First-principles data

* As (P3̄m1), 2D sheet, 2L: rVV10 electron affinity 4.29 eV
* CHf₄N₃(110) surface (P4/mmm), film 9.1 angstroms in thickness: DFT-r2SCAN DOS within ~0.2 eV of E_F 0.256 states/eV per atom